| formula | symmetry | functional | energy of formation [eV/atom] |
|---|---|---|---|
| Ca7Mg5Te4O24 | R3 | r2SCAN | -2.49 |
| Cl<sub>2</sub>Cs<sub>3</sub> | No. 166 | rev-vdW-DF2 | -1.68 |
| Cu<sub>2</sub>Ge<sub>2</sub>Na | No. 139 | r2SCAN | -0.04 |
| Li<sub>3</sub>Na<sub>5</sub>Nb<sub>8</sub>O<sub>24</sub> | No. 146 | r2SCAN | -2.75 |
| LiN<sub>2</sub>W | No. 194 | vdW-DF3-opt2 | -0.75 |
| gamma-vanadium dihydride | No. 225 | PBEsol | -0.31 |
| AcZnAsO | P4/nmm | r2SCAN | -2.07 |
| Na<sub>3</sub>OS<sub>3</sub>V | No. 160 | r2SCAN+rVV10 | -1.52 |
| As<sub>4</sub>HfW | No. 8 | r2SCAN+rVV10 | -0.48 |
| CaCuSi<sub>2</sub>Zn | No. 119 | r2SCAN | -0.41 |
| Ni3FeO4 | C2/m | r2SCAN+U | -1.27 |
| CaRh3B2 | P6/mmm | r2SCAN | -0.69 |
| Be<sub>2</sub>Br<sub>6</sub>Mg | No. 12 | rev-vdW-DF2 | -1.14 |
| B<sub>6</sub>Nb<sub>5</sub> | No. 65 | r2SCAN | -0.84 |
| B<sub>2</sub>Hf<sub>2</sub>W | No. 127 | r2SCAN | -0.61 |
| BrF<sub>8</sub>N | No. 8 | r2SCAN+D4 | -0.82 |